Compound  Space group  Case  Theory  Result
Cs2SeS  P31m, #157  -  DFT (r2SCAN)  density 3.67 g/cm³; cohesive energy 2.84 eV/atom
β-GaN  -  Ni_i center  the study of a defect in DD-RSH-CAM (with r²SCAN's lattice and size correction)  defect's deepest level by DD-RSH-CAM, from the nearer band edge 1.23 eV